Formula, Case, Method, Result
gaseous MnS2, name: manganese disulfide, ωB97X-D3(BJ), distance from the manganese centre to a ligand sulfur atom 2.201 angstrom; ∠S–Mn–S 180 deg
"polar orthorhombic HfO2 containing Ce on 12.5% of the cation sites in a planar arrangement, adjacent cation planes normal to the a axis being filled in turn", "stress-free, Hf28Ce4O64 cell, lowest unconstrained path found for polarization reversal in 32 formula units", r²SCAN+rVV10, volume per cation site at the transition state 33.83 Å³; calculated band gap (at the transition state) 2.12 eV